Computed values

With r2SCAN+SOC, we obtain for the (100) surface of SrLa2Sn2 (P4/mbm) (13.5 Å film) a calculated band gap of 0.0 eV.

With r2SCAN, we obtain for Ti7Co3 (P63mc) a lattice constant a of 8.195 Å and a lattice constant c of 5.219 Å.